First-principles data

Crystal; Space group; Theory; Remark; E_form [eV atom⁻¹]
Cu2WO4; #2; r²SCAN; -; -1.49
Zr4ZnIn; C2/m; MACE-MPA-0 (machine-learned potential); -; -0.19
ZrCuGa; #216; r²SCAN; -; -0.45
LaPdP; #194; SG4; doubtful: it includes the strain energy of another functional's geometry; -1.33